compound  space group  case  theory  remark  result
ordered Mg0.4Cd0.6Se0.4Te0.6  Imm2  (100) surface, t_film = 8.9 Å  DFT-r2SCAN  doubtful: the cells may differ in a second way, such as a distortion that only some of them made, so their differences needn't come from the stated change  E_vac − E_VBM 5.75 eV
In4Cu2Au  C2/m  (100) surface, t_film = 3.6 Å  r²SCAN+SOC  -  near-Fermi-level density of states (DOS, window half-width ≈ 0.2 eV) 0.533 states/eV per atom
CuCs2BrCl6  I4/mmm  (100) surface, t_film = 11.2 Å  SG4  doubtful: it includes the strain energy of another functional's geometry  surface energy σ 0.08 J/m2
ordered ScSBr0.5I0.5  Pmm2  freestanding sheet, 1L  r²SCAN+D3(BJ)  doubtful  E_vac − E_VBM 6.50 eV